DFT results

We ran ωB97X-D3(BJ) on the gas-phase reaction Ru(CH3O)F4 + CH3OH → Ru(CH3O)2F3 + HF and found that its H-F distance (new bond in the second product) is 0.93 Å and its H-F Mayer bond order (new bond in the second product) is 0.97.